DFT results

Au4ZrMg3 (space group Im-3m) by MS-PBEl (remark: doubtful: it includes the strain energy of another functional's geometry) → E_f -0.6 eV atom⁻¹
Al4AsSb3 (space group Pmm2) by PET-OMat-S (machine-learned potential) → E_f -0.2 eV atom⁻¹
MnPt3Fe2 (space group C2/m) by PET-OMat-S (machine-learned potential) (remark: not the ground state) → E_f -0.3 eV atom⁻¹
AuNi4Lu (space group F-43m) by r²SCAN+rVV10 → E_f -0.4 eV atom⁻¹